DFT results

surface reaction CH3OH* → CH3* + OH* on C54 TiSi2(131) (Si/Ti termination, a < b < c setting) | rev-vdW-DF2 | stretched C-O bond length in the TS geometry (bond breaking) 2.15 angstrom | magnitude of the imaginary vibrational wavenumber at the saddle point, slab kept rigid 392 cm-1 | net charge on the adsorbate at the saddle point (Bader partitioning) -0.36 e | ZPE correction to E_a,fwd -0.19 eV
O atom transfer from adsorbed CH3CO to the Al-terminated NiAl(100) surface, leaving CH3C* | rev-vdW-DF2 | stretched C-O bond length in the TS geometry (bond breaking) 2.20 angstrom | magnitude of the imaginary vibrational wavenumber at the saddle point, slab kept rigid 279 cm-1 | net charge on the adsorbate at the saddle point (Bader partitioning) -2.58 e | ZPE correction to E_a,fwd -0.05 eV